Computed values

the reaction Ni(CH2CHCH2)(Cp)* + H* → Ni(CH2CHCH2)* + CpH* on Si-terminated NiSi2(111) precovered with 5.2 H per nm², 1.15 nm² cell
functional: rev-vdW-DF2
remark: the barrier may be too high, as the path starts above the reactants' lowest state; the barrier may be too low, as DFT didn't follow the whole path; a lower path may have been missed; DFT didn't follow the whole path
Ni-C distance in the transition state (breaking bond): 2.07 Å
C-H distance in the transition state (forming bond): 1.60 Å
magnitude of the transition state's imaginary frequency (rigid slab): 720 cm-1
net Bader charge on the adsorbate in the transition state: -0.70 e
zero-point correction to the forward barrier: -0.11 eV